Computed values

tetragonal MgMnTe2 (P-4m2), temperature: 300, mass of: Mg, mass: 112.4 by Boltzmann equation in the hybrid HSE06, with Mg's mass set to 112.4 => mean relative phonon linewidth at 300 K (BTE, HSE06, one element's mass changed) 1.17 %, relative coherence contribution to the lattice thermal conductivity at 300 K (BTE, HSE06, mass of one element modified) 0.47 %, Γ_4ph/Γ_total of heat-carrying modes (300 K, BTE, HSE06, modified mass for one element) 19.6 %, median mean free path for heat conduction at 300 K from the phonon Boltzmann equation with HSE06 and a modified mass for one element 187.6 nm
tetragonal AsCrO6Sn (P4_2nm), temperature: 300, mass of: Sn, mass: 63.5 by Boltzmann equation in the hybrid HSE06, with Sn's mass set to 63.5 => mean relative phonon linewidth at 300 K (BTE, HSE06, one element's mass changed) 0.70 %, relative coherence contribution to the lattice thermal conductivity at 300 K (BTE, HSE06, mass of one element modified) 1.22 %, Γ_4ph/Γ_total of heat-carrying modes (300 K, BTE, HSE06, modified mass for one element) 2.4 %, median mean free path for heat conduction at 300 K from the phonon Boltzmann equation with HSE06 and a modified mass for one element 103.1 nm
monoclinic Ca3MnO4 (C2/m), temperature: 300, mass of: Mn, mass: 40.1 by Boltzmann equation in the hybrid HSE06, with Mn's mass set to 40.1 => mean relative phonon linewidth at 300 K (BTE, HSE06, one element's mass changed) 4.50 %, relative coherence contribution to the lattice thermal conductivity at 300 K (BTE, HSE06, mass of one element modified) 12.00 %, Γ_4ph/Γ_total of heat-carrying modes (300 K, BTE, HSE06, modified mass for one element) 19.0 %, median mean free path for heat conduction at 300 K from the phonon Boltzmann equation with HSE06 and a modified mass for one element 9.1 nm
calcite-type vanadium borate (R-3c), temperature: 300, grain: 50, mass of: O, mass: 64.0 by Boltzmann equation in the hybrid HSE06, with O's mass set to 64 => mean relative phonon linewidth at 300 K (BTE, HSE06, one element's mass changed) 0.64 %, relative coherence contribution to the lattice thermal conductivity at 300 K (BTE, HSE06, mass of one element modified) 1.56 %, Γ_4ph/Γ_total of heat-carrying modes (300 K, BTE, HSE06, modified mass for one element) 4.8 %, median mean free path for heat conduction at 300 K from the phonon Boltzmann equation with HSE06 and a modified mass for one element 40.7 nm
spinel nickel germanate, temperature: 300, mass of: Ge, mass: 28.1 by Boltzmann equation in the hybrid HSE06, with Ge's mass set to 28.1 => mean relative phonon linewidth at 300 K (BTE, HSE06, one element's mass changed) 1.00 %, relative coherence contribution to the lattice thermal conductivity at 300 K (BTE, HSE06, mass of one element modified) 2.00 %, Γ_4ph/Γ_total of heat-carrying modes (300 K, BTE, HSE06, modified mass for one element) 3.0 %, median mean free path for heat conduction at 300 K from the phonon Boltzmann equation with HSE06 and a modified mass for one element 166.7 nm
trigonal Mg2O3V (P-3m1), temperature: 300, mass of: V, mass: 24.3 by Boltzmann equation in the hybrid HSE06, with V's mass set to 24.3 => mean relative phonon linewidth at 300 K (BTE, HSE06, one element's mass changed) 0.55 %, relative coherence contribution to the lattice thermal conductivity at 300 K (BTE, HSE06, mass of one element modified) 0.88 %, Γ_4ph/Γ_total of heat-carrying modes (300 K, BTE, HSE06, modified mass for one element) 9.5 %, median mean free path for heat conduction at 300 K from the phonon Boltzmann equation with HSE06 and a modified mass for one element 29.9 nm
orthorhombic CrFeMgO4 (Imma), temperature: 300, mass of: Mg, mass: 137.3 by Boltzmann equation in the hybrid HSE06, with Mg's mass set to 137.3 => mean relative phonon linewidth at 300 K (BTE, HSE06, one element's mass changed) 1.11 %, relative coherence contribution to the lattice thermal conductivity at 300 K (BTE, HSE06, mass of one element modified) 1.53 %, Γ_4ph/Γ_total of heat-carrying modes (300 K, BTE, HSE06, modified mass for one element) 2.7 %, median mean free path for heat conduction at 300 K from the phonon Boltzmann equation with HSE06 and a modified mass for one element 169.7 nm
defect chalcopyrite manganese thiogallate, temperature: 300, mass of: S, mass: 79.0 by Boltzmann equation in the hybrid HSE06, with S's mass set to 79 => mean relative phonon linewidth at 300 K (BTE, HSE06, one element's mass changed) 0.79 %, relative coherence contribution to the lattice thermal conductivity at 300 K (BTE, HSE06, mass of one element modified) 0.71 %, Γ_4ph/Γ_total of heat-carrying modes (300 K, BTE, HSE06, modified mass for one element) 8.8 %, median mean free path for heat conduction at 300 K from the phonon Boltzmann equation with HSE06 and a modified mass for one element 98.1 nm